DFT results

| compound | symmetry | theory | lowest zone-centre optic mode frequency (negative when imaginary) [cm^-1] |
|---|---|---|---|
| InCoIrLu | F-43m | DFT-PBEsol | 146.8 |
| Cu2SrO2 | I41/amd | SevenNet-l3i5 (machine-learned potential) | 66.48 |